Calculated properties

Hf on Al's site next to Ti on Al's site in wurtzite AlN [P63mc] (charge -1, spin 3/2, about C1 symmetry, nucleus: N with 2 Al at 1.80 to 1.82 Å, 1 Hf at 2.02 Å and 1 Ti at 2.07 Å, 2.07 Å from the atom with the most spin) was studied in r2SCAN on HSE06 geometries (remark: the ground state is unsure; in a test radical the isotropic part was over 25% off the all-electron value), where its isotropic ¹⁴N hyperfine coupling a equals 0.14 MHz and its axial ¹⁴N hyperfine coupling b (A∥ = a + 2b) equals -0.83 MHz.
B on Ga's site next to Mn on Ga's site in wurtzite GaN [P63mc] (charge -1, spin 5/2, about C1 symmetry, nucleus: N with 3 Ga at 1.91 Å and 1 Mn at 2.08 Å, 2.08 Å from the atom with the most spin) was studied in DFT-HSE06, where its isotropic ¹⁴N hyperfine coupling a equals 1.54 MHz, its axial ¹⁴N hyperfine coupling b (A∥ = a + 2b) equals 0.35 MHz, its quadrupole coupling eQVzz/h of ¹⁴N equals -1.57 MHz, its field-gradient asymmetry η equals 0.06, its net spin on the atom (in its Voronoi cell) equals 0.065 electrons and its net s spin on the atom (in its PAW sphere) equals 0.002 electrons.
Within r2SCAN on HSE06 geometries, the complex formed by a Mg-for-B substitution and a Mg-for-B substitution (MgB–MgB) in c-boron nitride (charge 0, spin 1, about C2v symmetry, nucleus: N with 2 B at 1.46 to 1.47 Å and 2 Mg at 1.86 Å, with the most spin) (remark: probably depends on the cell's size; in a test radical the isotropic part was over 25% off the all-electron value) is found to have an isotropic ¹⁴N hyperfine coupling a of 13.2 MHz and an axial ¹⁴N hyperfine coupling b (A∥ = a + 2b) of 12.0 MHz.